DFT results

At the DFT (PBEsol) level, 1T-lithium titanium disulfide shows a resistivity–mean free path product in the basal plane of 10.48 10⁻¹⁶ Ω m² and a bulk resistivity × MFP, c direction of 51.41 10⁻¹⁶ Ω m². At the DFT (PBE) level, δ′-niobium mononitride [P63/mmc, No. 194] (at 15 GPa) shows a resistivity–mean free path product in the basal plane of 24.18 10⁻¹⁶ Ω m² and a bulk resistivity × MFP, c direction of 16.35 10⁻¹⁶ Ω m². At the DFT (PBEsol) level, Lu [P63/mmc] shows a resistivity–mean free path product in the basal plane of 13.41 10⁻¹⁶ Ω m² and a bulk resistivity × MFP, c direction of 5.809 10⁻¹⁶ Ω m². At the DFT (PBEsol) level, NiAs-type BiRh [P63/mmc, No. 194] shows a resistivity–mean free path product in the basal plane of 8.365 10⁻¹⁶ Ω m² and a bulk resistivity × MFP, c direction of 11.51 10⁻¹⁶ Ω m². According to DFT (PBEsol), Al2CuNi [P3m1, No. 156] has a resistivity–mean free path product in the basal plane of 9.876 10⁻¹⁶ Ω m² and a bulk resistivity × MFP, c direction of 8.837 10⁻¹⁶ Ω m². At the DFT (PBEsol) level, WAlCP [P3m1, No. 156] shows a resistivity–mean free path product in the basal plane of 14.28 10⁻¹⁶ Ω m² and a bulk resistivity × MFP, c direction of 5.165 10⁻¹⁶ Ω m². According to DFT (PBE), CuAl [P4/nmm, No. 129] (on the lattice of NiCu) has a resistivity–mean free path product in the basal plane of 6.004 10⁻¹⁶ Ω m² and a bulk resistivity × MFP, c direction of 9.901 10⁻¹⁶ Ω m². According to DFT (PBEsol), AgAl [R-3m, No. 166] has a resistivity–mean free path product in the basal plane of 7.349 10⁻¹⁶ Ω m² and a bulk resistivity × MFP, c direction of 11.95 10⁻¹⁶ Ω m². According to DFT (PBEsol), TiW2 [I4/mmm, No. 139] has a resistivity–mean free path product in the basal plane of 5.412 10⁻¹⁶ Ω m² and a bulk resistivity × MFP, c direction of 11.89 10⁻¹⁶ Ω m². At the DFT (PBE) level, NbAl [I41/amd] shows a resistivity–mean free path product in the basal plane of 18.27 10⁻¹⁶ Ω m² and a bulk resistivity × MFP, c direction of 8.617 10⁻¹⁶ Ω m². According to WC, alpha-Ti [P63/mmc] has a resistivity–mean free path product in the basal plane of 12.40 10⁻¹⁶ Ω m² and a bulk resistivity × MFP, c direction of 9.906 10⁻¹⁶ Ω m². According to DFT (PBE), ZrWN [P3m1] (on the lattice of ZrWC) has a resistivity–mean free path product in the basal plane of 12.31 10⁻¹⁶ Ω m² and a bulk resistivity × MFP, c direction of 10.79 10⁻¹⁶ Ω m². According to PW91, tetragonal diplatinum silicide has a resistivity–mean free path product in the basal plane of 17.63 10⁻¹⁶ Ω m² and a bulk resistivity × MFP, c direction of 6.590 10⁻¹⁶ Ω m².